- Sr2Cu2HfSe5 (C2/m): PET-MAD-S 1.6 (machine-learned potential) formation energy -1.46 eV/atom
- CuScSe2 (C2/m): hybrid DFT (HSE06) mean distance from Cu to its 5 nearest neighbours 2.508 Å
- Ag2Au3Ba (P6/mmm): DFT-PBEsol formation energy -0.34 eV/atom
- Ba2CdZn (Fm-3m): hybrid DFT (HSE06) lowest optical phonon at the zone centre (negative if imaginary) 51.94 cm⁻¹
- NbY4Zn6Zr (C2/m): SG4 volume 19.9 Å³/atom
- MnS2Sc2Se2 (P1): DFT-PBEsol bulk modulus 25 GPa
- Ba2CaS4Sn (P2/m): DFT-PBEsol volume 27.3 Å³/atom
- MgCd4Te2Se3 (P1): PET-OMat-S (machine-learned potential) formation energy -0.66 eV/atom